- a free-standing (111) film of 5 cation layers cut from monoclinic (P21/c) ZrO2, in-plane lattice relaxed, with areas as cut, bare: r2SCAN+rVV10 (remark: not checked against measurements) surface energy (mean of both faces) 1.50 J/m2, energy relative to the bulk monoclinic (P21/c) phase 463.6 meV per cation, magnitude of the difference between its faces' vacuum levels 0.00 eV
- a free-standing (110) film of 8 cation layers cut from monoclinic (P21/c) HfO2, bare: PBEsol on r2SCAN+rVV10 geometries (remark: not checked against measurements) surface energy (mean of both faces) 1.53 J/m2, energy relative to the bulk monoclinic (P21/c) phase 452.1 meV per cation, magnitude of the difference between its faces' vacuum levels 0.00 eV
- vacuum-separated Hf0.5Zr0.5O2 (111) slab containing 5 cation layers and constructed from the monoclinic structure (space group P21/c), alternating Hf/Zr planes, under +3% in-plane biaxial strain, no adsorbates: r2SCAN+rVV10 (remark: not checked against measurements) surface energy (mean of both faces, relative to the equally strained crystal) 1.73 J/m2, energy relative to the bulk monoclinic (P21/c) phase without strain 620.2 meV per cation, energy of the equally strained crystal that it was cut from relative to the bulk monoclinic (P21/c) phase without strain 59.9 meV per cation, magnitude of the difference between its faces' vacuum levels 0.02 eV